Within r²SCAN, Cu2SnSe2S in Cmc21 is found to have a crystallographic density D$_{x}$ of 5.44 g/cm³, an energy relative to competing phases of 40 meV per atom and a cohesive energy of 3.52 eV atom⁻¹. Within r²SCAN+rVV10 with independent particles and HSE06's gap, monoclinic Sc$_{2}$Ti$_{3}$O$_{9}$ in C2/m (gap: HSE06, wavelength: 589, thickness: 500) is found to have a polarization anisotropy of the absorption onset of 0.38 eV, an absorption coefficient at 589 nm of 0.00 per μm, a maximum theoretical power conversion efficiency (PCE) of a solar absorber layer 500 nm thick of 0.5 %, a high-frequency dielectric constant ε$_{∞}$ in the independent-particle approximation of 5.19 and a V$_{d}$ of 19.1. The (1 0 2) face of tetragonal NiSi$_{3}$P$_{4}$ in I$\bar{4}$2m was studied in HSE06, as a correction to r²SCAN+rVV10, where its IP (HSE06) equals 5.53 eV and its electron affinity χ of the lowest-energy surface calculated with HSE06 equals 4.63 eV. Within G₀W₀@r²SCAN (with r²SCAN's spin-orbit coupling added), Ag2Ga2Te3S in C2 is found to have a calculated direct QP gap (G₀W₀+SOC) of 1.38 eV and a calculated energy of the minimum direct gap above E$_{g}$ in G₀W₀ with SO coupling of 0.00 eV. Within r²SCAN, the (10-14) surface of Sc5N4 in R-3m is found to have a surface energy per unit area of 1.83 J/m2. The (0 1 0) face of orthorhombic RbCdCl$_{3}$ in Pnma was studied in r²SCAN+rVV10, where its surface energy per unit area equals 0.38 J/m2. Within HSE06, orthorhombic ordered Mg$_{0.8}$Cd$_{0.2}$Se in Cmc2$_{1}$ is found to have a calculated band gap of 3.15 eV. Pd8B in Fm-3m was studied in r²SCAN, where its enthalpy of formation equals -0.13 eV atom⁻¹.